[CCSD(T)//ωB97X-D3(BJ)] gas-phase ligand-exchange reaction SiH₃N(CH₃)₂ + SiH₂Cl₂ → SiH₃Cl + SiH₂ClN(CH₃)₂ (remark: not checked against measurements): activation enthalpy at 298 K (from separated reactants, singlet path) = 39.2 kJ/mol
[r²SCAN+rVV10] parallel bilayer of MoSe2 on WSe2 with its upper layer shifted 7/12 of the cell's long diagonal from AbA AbA stacking, sites lettered from the bottom, anions in capitals, strained to a common lattice, AbA BcB is at 1/3 (remark: not checked against measurements): energy relative to AbA BcB stacking = 9.29 meV per unit cell, interlayer spacing between the facing atomic planes = 3.333 Å, electrostatic potential step (vacuum above minus below) = -2.4 mV
[r²SCAN] amorphous mixed oxide of indium, gallium and zinc in the atomic proportions 1:4:1, O atom (neighbours Ga at 1.82 Å (which has 4 O), Ga at 1.85 Å (4 O), Zn at 1.90 Å (3 O); 2.76 Å from the defect) at an O vacancy holding two H (charge +1; as H2; the missing O was bonded to 1 In and 2 Ga; nearest metals Ga at 2.1 Å, In at 2.5 Å, Ga at 2.6 Å, Ga at 2.9 Å and Ga at 3.4 Å) (remark: a learned potential made the glass; this form is never the stable one in HSE06): net s spin on the atom (in its PAW sphere) = 0.003 electrons, net p spin on the atom (in its PAW sphere) = 0.045 electrons
[r²SCAN+rVV10] free-standing Hf₀.₅Zr₀.₅O₂ slab (parent phase: polar orthorhombic Pca21, orientation: (001), cation layers: 6), polar axis c, Hf and Zr in alternate planes, 1×2 cell, with 2 × (OH⁻ added on the positive face and H⁺ added on the negative face), doped with 2 La for Hf and 1 O vacancy per 53 Å² cell, dopants in the outermost cation layer at the polarization's positive face (remark: not checked against measurements; includes a lasting rearrangement of the host; sensitive to the arrangement of H; the k-mesh can miss a band edge): ionisation energy (polarization's positive face) = 6.05 eV, ionisation energy (polarization's negative face) = 5.43 eV, electron affinity (polarization's positive face) = 2.30 eV, electron affinity (polarization's negative face) = 1.68 eV, calculated band gap (counting any surface states) = 3.75 eV